DFT results

the gas-phase reaction MoF3 → MoF2 + F was studied in ωB97M-V//PBE0-D3(BJ), where its enthalpy of reaction at 298 K equals 528.5 kJ/mol.
Within r²SCAN, glide on (111) with slip vector 1/6[11-2] in CdTe in F-43m, no. 216 (glide set, electron-doped to 10×10²⁰ e⁻/cm³) (remark: not checked against measurements) is found to have an unstable stacking energy, atoms relaxed only perpendicular to the fault plane of 491 mJ/m², a normalised shear displacement at the peak of the γ-line, out-of-plane relaxation only of 0.5, a maximum restoring stress, relaxation along the plane normal only of 6.18 GPa and a generalised stacking fault energy at complete slip, with relaxation restricted to the normal direction of 18.9 mJ/m².
Within a collision-limit estimate on CCSD(T)//PBE0-D3(BJ), the gas-phase reaction Si(SiCl3)(NMe2)3 → Si(NMe2)3 + SiCl3 (remark: not checked against measurements) is found to have an upper limit of log10 k∞ (k∞ in s⁻¹) at 200 °C of -18.7, an upper limit of log10 k∞ (k∞ in s⁻¹) at 300 °C of -11.9 and an upper limit of log10 k∞ (k∞ in s⁻¹) at 400 °C of -7.1.
Within DD-r2SCAN, Si on Y's site next to a vacancy of O in cubic Y2O3 in Ia-3 (in its lowest form at each charge) (remark: its two charges lie on unlike sites or axes; not checked against measurements) is found to have a double donor level (2+/+) above Ev of 4.85 eV, a rate of change with pressure of ET − EV for the (+2/+1) level of 24 meV/GPa and a pressure coefficient of EC − ε(+2/+1) of 5 meV/GPa.
CH3CCHC(ads) → CH2CCHC(ads) + H(ads) on the Rh(111) surface was studied in r2SCAN+rVV10//rev-vdW-DF2 (remark: the same calculation in rev-vdW-DF2 missed its lab check; the slab's lower magnetic state isn't used), where its barrier height from the adsorbed reactant to the transition state equals 0.40 eV.
Within LDA on r2SCAN+rVV10 geometries, a freestanding ZrO2 membrane with (100) faces and 6 cation layers, derived from the polar oIII polymorph (Pca2_1) (polar axis c, 1×2 cell, bare, doped with 1 Al for Zr and 1 interstitial H per 51 Å² cell, dopants in the outermost cation layer) (remark: not checked against measurements; the doped film is only metastable) is found to have an Al solution energy with α-Al2O3 and H2O as reactants and monoclinic ZrO2 as product of -1.079 eV per Al and a ΔE_vac(doped) − ΔE_vac(undoped) with ΔE_vac taken as dopant-side face minus far face of -0.10 eV.
Within RPBE, Ti diffusion along the Σ9 (114)[1-10] symmetric tilt grain boundary in bcc W (remark: the same calculation in r2SCAN missed its lab check) is found to have a vacancy-mediated migration barrier of substitutional Ti on W sites along [1-10], as an Ti–vacancy pair of 2.36 eV, a vacancy-mediated migration barrier of substitutional Ti on W sites along [22-1], as an Ti–vacancy pair of 2.56 eV, a migration energy of the Ti interstitial or interstitialcy along [1-10] of 1.59 eV and a migration energy of the Ti interstitial or interstitialcy along [22-1] of 2.42 eV.
Within r2SCAN with spin–orbit coupling, SrZnSb2 in Pnma (r2SCAN structure, axes b < c < a) (remark: without dispersion, so weakly bound layers or chains may lie too far apart; its Fermi surface is small, so slight doping could change this greatly) is found to have an areal ballistic conductance for transport normal to the (111) plane of 0.0150 ×10¹⁵ S/m².
Within r2SCAN+rVV10, a shorted capacitor of polar (Pca21) HfO2 (001) between Pt(111) electrodes (8 cation planes thick, fcc Pt strained to fit the film, abrupt single-domain model, polarization counted from cubic fluorite, at the interface that the polarization points toward) (remark: not checked against measurements; the electrode is strained by up to 6.2%; an electrode reconstructed) is found to have an area-normalised count of contacts from film oxygen to electrode platinum of 7.6 per nm², a closest O(film)···Pt(electrode) contact of 2.19 Å, a ⟨d⟩ of O(film)–Pt(electrode) contacts of 2.19 Å, an area-normalised count of contacts from film hafnium to electrode platinum of 30.6 per nm², a closest Hf(film)···Pt(electrode) contact of 2.93 Å and a ⟨d⟩ of Hf(film)–Pt(electrode) contacts of 3.01 Å.
the aqueous equilibrium [RuO(H2O)5]²⁺ + NH3 ⇌ [RuO(NH3)(H2O)4]²⁺ + H2O was studied in ωB97M-V/SMD//B3LYP-D4 with no outer waters (remark: not checked against measurements, and ωB97M-V/SMD's mean absolute error on binding constants is 8.1 log units), where its log_10 K (25 °C) equals 12.3 and its standard reaction free energy ΔG° at 25 °C equals -70.1 kJ/mol.
An O atom (bonded to 2 In and 1 Ga; 3.59 Å from the defect) at an O vacancy (charge 0; the missing O was bonded to 4 In; nearest metals In at 1.5 Å, In at 2.1 Å, In at 2.2 Å, In at 2.6 Å and Zn at 3.7 Å) in amorphous In-Ga-Zn oxide (In:Ga:Zn = 5:1:6) was studied in r²SCAN (remark: not checked against measurements; a learned potential made the glass; with the core hole its sign may differ), where its O 1s XPS binding energy shift (initial-state approximation) referenced to the mean of all O sites in the defect-free film equals -0.01 eV and its initial-state O 1s core-level binding energy shift relative to the same atom in the defect-free structure equals -0.21 eV.
Within ωB97X-D3(BJ), gaseous TaCl4(OCH2CF3)⁻ (doublet, anion of: tetrachloro(2,2,2-trifluoroethoxo)tantalum) is found to have a Hirshfeld charge on Ta of 0.48 e, a least positive chlorine partial atomic charge (Hirshfeld) of -0.34 e, a most positive Cl net atomic charge by Hirshfeld partitioning of -0.27 e, a Hirshfeld charge on the 2,2,2-trifluoroethoxo ligand of -0.27 e, a Hirshfeld spin density on Ta of 0.78 and a minimum Hirshfeld spin population on any Cl atom of 0.04.
Within ωB97M-V//ωB97X-D3(BJ), the gas-phase dissociation ZrCpMe3⁻ → ZrMe3⁻ + Cp (remark: not checked against measurements) is found to have an energy change on dissociation at 0 K of 4.14 eV.
Within r2SCAN-D4//ωB97X-D3(BJ), the gas-phase dissociative ionization e⁻ + AlMe2(OiPr) → AlMe2⁺ + OiPr + 2 e⁻ (remark: not checked against measurements) is found to have an Eth (thermochemical, 0 K) of 11.06 eV.
Within r2SCAN+rVV10, the reaction AsH3(g) → AsH2* + H* (dissociative adsorption) at the two atoms of one dimer (bare Si and bare Si) on clean Si(001)-(2×1) modelled with a four-dimer supercell (lateral cell area of 1.18 nm²) is found to have a zero-point vibrational contribution to the activation energy out of the adsorbed precursor state of -0.08 eV, a ΔZPE of the transition state relative to the separated reactants of -0.01 eV, a zero-point energy correction to the adsorption energy before reaction of 0.07 eV and a ΔE_ZPE of the product state, referenced to the separated reactants of 0.07 eV.
Within PBE0-D3(BJ)//ωB97X-D3(BJ), electron-impact ion-pair formation from gas-phase W(C6H6) giving C6H6⁺ + W⁻ (remark: not checked against measurements; a ground state's spin is unsure) is found to have an Eth (thermochemical, 0 K) of 10.24 eV.
the isolated neutral Nb–Os diatomic system (ΔE = E_pair − ΣE_atom, lowest electronic state identified) was studied in scalar-relativistic LDA (remark: not checked against measurements), where its pair interaction energy at an interatomic distance of 0.8 Å equals 629.4 eV, its pair interaction energy at an interatomic distance of 0.9 Å equals 370.1 eV and its pair interaction energy at an interatomic distance of 1 Å equals 218.3 eV.
Within r2SCAN+rVV10, a Ru atom (in C10H9Ru; bonded to 10 C) of the adsorbed product of the step RuCp2 → C10H9Ru* + H* (RuCp2 dissociates at a C-H bond of a ring) on Ru(0001), with a quarter layer of O in hcp hollows (2×2) (coverage 0.99 per nm²) (remark: the product may have lower forms) is found to have a shortest Ru-C bond distance of 2.15 Å, a largest bond length d(Ru–C) of 2.20 Å and a Δz above the uppermost heavy atom of the adsorbate-free surface of 2.7 Å.
Within binary-encounter-Bethe (BEB) theory on Hartree-Fock orbitals with an ωB97M-V threshold, gaseous CF4 (name: carbon tetrafluoride) (remark: not checked against measurements; its ionization threshold is unsure) is found to have a total electron ionization cross section at 20 eV of 0.311 Å², a total electron ionization cross section at 30 eV of 1.73 Å², a total electron ionization cross section at 50 eV of 3.70 Å², a total electron ionization cross section at 70 eV of 4.68 Å², a total electron ionization cross section at 100 eV of 5.25 Å² and a total electron ionization cross section at 200 eV of 5.08 Å².
Within scalar-relativistic r2SCAN, the isolated neutral I–Xe diatomic system (ΔE = E_pair − ΣE_atom, lowest electronic state identified) (remark: not checked against measurements) is found to have a pair interaction energy at an interatomic distance of 0.35 Å of 10205.1 eV, a pair interaction energy at an interatomic distance of 0.4 Å of 7146.9 eV, a pair interaction energy at an interatomic distance of 0.45 Å of 5130.9 eV, a pair interaction energy at an interatomic distance of 0.5 Å of 3783.2 eV, a pair interaction energy at an interatomic distance of 0.6 Å of 2104.3 eV and a pair interaction energy at an interatomic distance of 0.7 Å of 1268.7 eV.
Within r2SCAN+rVV10, a single Mo adatom on Cu(100) with Pt in a quarter of its top layer (remark: functionals disagree on its spin; the added element's arrangement is assumed) is found to have a distance to the closest Cu atom at the transition state for the easiest surface hop of 2.44 Å, a saddle-point height over the outermost atom of the clean surface, lowest-energy hopping path of 1.88 Å, a Bader charge at the saddle point for the most favorable hop of 0.51 e and a magnitude of the Hirshfeld atomic spin population N↑ − N↓ of the adatom at the easiest hop's saddle point of 4.16 Bohr magnetons.
Within rev-vdW-DF2, the reaction Mo((CH3)3CN)2Cl2* + Al(CH3)2* → Mo((CH3)3CN)2Cl* + Al(CH3)2Cl* on Mo(110) (remark: a lower path, on which other bonds change too, may exist; the barrier may be far too high, as the path may not begin at the reactant's lowest pose; further bonds break past the saddle) is found to have a Mo-Cl bond length in the transition state (breaking bond) of 2.98 Å, a dTS(Cl-Al), forming bond of 2.86 Å, a magnitude of the TS imaginary frequency with the slab atoms held fixed of 98 cm^-1, a net charge on the adsorbate at the saddle point (Bader partitioning) of -1.94 e and a zero-point energy contribution to the forward activation barrier of -0.04 eV.
Within DFT-LDA, Be and Ge co-doped wurtzite AlN (25% and 25% of cation sites, respectively) (cell and ions relaxed to zero stress, one Al24Be12Ge12N48 SQS cell, single ferroelectric domain) (remark: the same calculation in r2SCAN+rVV10 missed its lab check) is found to have a piezoelectric coefficient d33 of 3.6 pm/V, a piezoelectric coefficient d31 of -1.6 pm/V, a piezoelectric coefficient d15 of -2.4 pm/V and a clamped-film piezoelectric coefficient d33,f along c of 2.84 pm/V.
Within one-shot HSE06 on r2SCAN+rVV10 orbitals and geometries, a freestanding rutile-type TiO2 (P42/mnm) nanosheet with (110) faces and a thickness of 4 cation layers (2×1 surface unit cell, area 38 Å², H2O adsorbed on both sides, 5 on each) (remark: not checked against measurements; some molecules are loosely bound and turn easily; sensitive to the arrangement of H; one-shot gaps come out too wide in this compound; the k-mesh can miss a band edge) is found to have an electron affinity averaged over both surfaces of 3.50 eV and a theoretical band-gap energy (counting any surface states) of 3.98 eV.
electron-impact dissociative attachment of SbF2 gas forming SbF and F⁻ was studied in ωB97M-V//ωB97X-D3(BJ) (remark: not checked against measurements), where its Eth (thermochemical, 0 K) equals 1.17 eV.
Within optB88-vdW//rev-vdW-DF2, dissociation of adsorbed Si2H6 into 2 adsorbed SiH3 on the Si-terminated CoSi2(111) surface (remark: not checked against measurements; an adsorbed state has a lower form, perhaps behind a barrier) is found to have a ΔE_rxn (species adsorbed separately) of -1.32 eV.
One CO2 molecule in a-Si4O5N2 was studied in transition-state theory on r2SCAN+rVV10 (remark: not checked against measurements; a learned potential made the glass; for the intact gas, which may also react with the glass; uncertain by an order of magnitude or more; a real film may be far more permeable), where its log10 permeability in mol/(m s Pa) at 25 °C (dilute-gas limit, median of 5 cells) equals -40.2, its log10 permeability in mol/(m s Pa) at 200 °C (dilute-gas limit, median of 5 cells) equals -31.2, its log10 permeability in mol/(m s Pa) at 400 °C (dilute-gas limit, median of 5 cells) equals -26.5 and its log10 permeability in mol/(m s Pa) at 900 °C (dilute-gas limit, median of 5 cells) equals -21.7.
A ruthenium atom occupying a hafnium lattice site (Ru_Hf) in ferroelectric orthorhombic HfO2 (using elemental reference phases for the atomic chemical potentials) was studied in r2SCAN with HSE06 band edges (remark: not checked against measurements), where its formation energy with the Fermi level at midgap equals 9.11 eV and its most stable charge state with the Fermi level at midgap equals -1 e.
Within rev-vdW-DF2, an ordered monolayer of the thiol C8H18S (R-SH → RS* + ½ H2, R = octyl) on bare TiN(100) (3.74 molecules per nm², 1 per cell) (remark: this kind of calculation missed its lab check; such changes were mostly too negative) is found to have a work function change upon coating of 1.34 eV.
the reactant complex of the gas-phase reaction MoH2Cp2 + SiH3OSiOSiH3 → MoH(SiH(OSiH3)2)Cp2 (singlet; second reactant: a molecular model of a twofold Si, which is a silylene; surface modeled: silica) was studied in ωB97X-D3(BJ), where its ΔS(298 K, 1 bar) relative to separated reactants equals -185.4 J/(mol K) and its Σq_Hirshfeld (atoms of reactant 1) equals 0.25 e.
Within rev-vdW-DF2, the surface reaction CH3C(CH)CH_ads → CH3CCH_ads + CH_ads at the Al/Rh-terminated (110) surface of RhAl (remark: not checked against measurements) is found to have a ΔE_rxn (species adsorbed separately) of 0.14 eV.
A C dangling bond (backed by three Si) (charge 0; spin moment 1 μB; 1.4 Å into the 4H-SiC from the interface; nearest its centre are C at 0.0 Å, Si at 1.8 Å and Si at 1.8 Å) in a stack of SiO2/4H-SiC(1-100) was studied in PBEsol on HSE06 geometries (remark: atoms' shifts narrowly missed their lab check; one small model of the interface), where its defect-induced initial-state ΔEB(C 1s) for one atom at a distance of 0.0 Å from the defect center equals 0.41 eV, its defect-induced ΔEB(Si 2p) (initial state, averaged over 3 atoms 1.8 Å from the defect center) equals -0.06 eV, its defect-induced ΔEB(C 1s) (initial state, averaged over 3 atoms 2.9 Å from the defect center) equals 0.05 eV, its defect-induced ΔEB(C 1s) (initial state, averaged over 6 atoms 3.1 Å from the defect center) equals -0.01 eV, its defect-induced initial-state ΔEB(Si 2p) for one atom at a distance of 3.3 Å from the defect center equals -0.01 eV and its defect-induced initial-state ΔEB(O 1s) for one atom at a distance of 3.4 Å from the defect center equals -0.06 eV.